{"compound": "(101)-oriented Ca4PtAu surface", "space_group": "P4/mmm", "system": "8.1 Å slab", "method": "PBEsol", "density of states within about 0.2 eV of the Fermi level [states/eV per atom]": 0.463}
{"compound": "Ni2Sn", "space_group": "P63/mmc", "system": "Pd substituting for Ni (11-fold site), 1 of 24 replaced", "method": "PBEsol", "density of states within about 0.4 eV of the Fermi level [states/eV per atom]": 0.594}
{"compound": "Sc6CuTeSe", "space_group": "P-6", "method": "PBEsol", "formation energy [eV per atom]": -0.73}
{"compound": "CdCo2F6", "space_group": "P-31m", "method": "HSE06", "formation energy [eV per atom]": -2.48}